Computed values

## diamond cubic Si (space group Fd-3m), Cl on Si's site, charge +2, spin 1/2, about C2v symmetry, nucleus: Si with 3 Si at 2.33 to 2.35 Å and 1 Cl at 2.47 Å, 4.42 Å from the atom with the most spin, mean of 2 alike
r2SCAN on HSE06 geometries results
net spin on the atom (in its Voronoi cell): 0.078 electrons